DFT results

an independent-particle absorption spectrum (r2SCAN, shifted to HSE06's gap) run on MgZn₂S₃ (Cmc2₁) finished: calculated blueshift of the optical absorption onset from the electronic band gap = 0.03 eV, Δn at 589 nm = 0.019, refractive index at 589 nm = 2.24
DFT-PBEsol run on Sc₄PSe₃ (Cmmm) finished: magnetic moment per atom = 0.00 μB per atom
DFT-r2SCAN run on (100) Ti₂NbO₆ surface (P4₂/mnm) finished: E_surf = 0.98 J m⁻²
DFT-r2SCAN run on orthorhombic NdGaO₃ (remark: 4f moments left out) finished: magnetic moment per atom = 0.00 μB per atom
DFT-r2SCAN run on β-BeO finished: a-axis lattice thermal conductivity at 300 K (r2SCAN, phonon BTE) = 160.80 W/m·K, κL along b at 300 K (r2SCAN, phonon BTE) = 160.80 W/m·K, κph ∥ c (300 K, BTE, r2SCAN) = 296.65 W/m·K, phonon MFP at 50% of cumulative κL at 300 K from the Boltzmann transport equation with r2SCAN = 106.7 nm, average lattice thermal conductivity κL at 300 K without isotope scattering (Boltzmann transport equation, r2SCAN) = 207.76 W/m·K, four-phonon contribution to the total scattering rate of heat-carrying phonons at 300 K (r2SCAN) = 4.29 % [expt.: BeO (P63mc): thermal conductivity 272 W/(m K) (300 K, 99.5% BeO); BeO (bromellite, P63mc): thermal conductivity 370 W/(m K) (in the basal plane)]
DFT-r2SCAN run on CdZn₄O₅ (I4̄m2) finished: high-frequency dielectric constant ε∞ (r2SCAN) = 5.18
phonons alone in r2SCAN, at 300 K run on Ba₂LaO₃ (Immm) finished: r2SCAN electron mean free path at 300 K, including any spin-orbit correction = 6.5 nm, phonon-limited electrical resistivity at 300 K = 34.42 μΩ cm
Boltzmann equation in PET-MAD, on a structure that the potential relaxed and DFT didn't run on Sr7Pb3N2 (Cmmm), temperature: 300 finished: phonon ⟨Γ/ω⟩ at 300 K (MLIP, BTE) = 3.49 %, off-diagonal share of the lattice thermal conductivity at 300 K in an MLIP-based BTE calculation = 12.91 %, relative weight of the four-phonon channel in the scattering of phonons that carry heat, from MLIP-based Boltzmann transport at 300 K = 8.4 %, Λ50 at 300 K (phonon BTE, MLIP) = 4.6 nm
r2SCAN, quasi-harmonic to first order run on PtZn₃ (I4/mmm) finished: mean linear thermal expansion coefficient at 300 K from r2SCAN = 15.4 ppm/°C, r2SCAN average linear TEC in the range 300–1000 K = 15.8 ppm/°C, thermodynamic Gruneisen parameter γth at T = 300 K from the r2SCAN meta-GGA = 2.38, (∂P/∂T)_V at 300 K (r2SCAN) = 6.81 MPa/K
DFT-r2SCAN run on FeCo10B3 (Fm-3m), (111) surface finished: E_surf = 2.44 J m⁻²
DFT-r2SCAN run on L21 Co₂HfSn finished: density = 11.45 g/cm3, energy relative to competing phases = -59 meV per atom, cohesive energy = 5.16 eV/atom, DOS(EF) = 0.18 per eV per atom [expt.: density 11.56 g/cm³ (AlCu2Mn type, X-ray density)]
DFT-HSE06 run on MoO₂Br₂ (Cc) finished: calculated bandgap energy = 2.19 eV
DFT-r2SCAN run on MnAl₁₂ (Im3̄) finished: density = 3.04 g/cm3, energy relative to competing phases = 3 meV per atom, cohesive energy = 3.64 eV/atom, DOS(EF) = 0.28 per eV per atom
DFT-r2SCAN run on Y₄BS₃ (Pm3̄m) finished: V/N = 20.7 Å^3/atom
derived from displacements and Berry phases for the dielectric response (r2SCAN+U) run on perovskite YCrO₃ finished: average frequency ω_avg of the polar lattice vibrations = 259 cm^-1
r2SCAN+U run on (023) post-perovskite Fe₂O₃ surface (remark: may be polar) finished: E_surf = 0.98 J m⁻² [expt.: Fe2O3 (R-3c): mean surface energy 1.357 J/m²]